| formula | space group | system | functional | result | measured |
|---|---|---|---|---|---|
| TaRuRhNi | Pmmm | - | BEEF-vdW | electronic DOS in a window of about ±0.2 eV centered on the Fermi energy 0.949 states/eV per atom; average band velocity magnitude at E_F 3.192 10⁵ m/s | - |
| ordered Ba₀.₅Sr₁.₅Ag₂Se₃ | Cm | - | DFT-PBEsol | theoretical band gap 0.86 eV | - |
| 2H-silicon carbide | - | uniaxially strained by +2.4% along [1-100], zero transverse strain | evGW0@r2SCAN | theoretical band gap 3.28 eV | unstrained SiC (2H, P63mc): band gap 3.2 eV |
| Ra₂LaBiO₆ | C2/m | - | DFT-r2SCAN | V/N 17.6 A^3/atom | - |
| TiPtSi | F-43m | - | DFT (LDA) | V/N 16.3 A^3/atom | - |
| W3MoS3Se5 | P3m1 | -2% biaxial strain in the (0001) plane | rVV10 | lowest q = 0 optical phonon frequency ν_opt (minus sign if imaginary) 15.78 cm⁻¹ | - |
| Cr₂MoRu | R-3m | - | DFT-HSE06 | V/N 12.9 A^3/atom | - |
| Sr₂SnO₂SeS | Cm | +1% biaxial strain in (100), no Poisson relaxation | DFT-PBEsol | strain energy E_s 1.728 meV per atom; average of the two in-plane principal stresses (tension taken as positive) 1.323 GPa | - |